(11-20)-oriented hexagonal FeCo surface [P-6m2], 7.3 Å slab by DFT (PBEsol) (remark: doubtful) → specific surface energy 3.83 J m⁻²
rhombohedral GaAlSb2 [R3m], Cd dopant on an Al site, on 1 of 7 sublattice sites by DFT (PBEsol) → substitution energy E_sub 0.74 eV
RuNiSi4 [P4/mmm], (101) surface, 9.5 Å film by DFT (PBEsol) → mean distance to the closest neighbouring atom 2.329 Å, film thickness t from the outermost nuclear positions 7.704 Å, minimum interatomic distance 2.278 Å
(100)-oriented tetragonal Li3PSe4 surface [I-42m], 14.9 Å slab by hybrid DFT (HSE06) → theoretical lowest direct bandgap 2.320 eV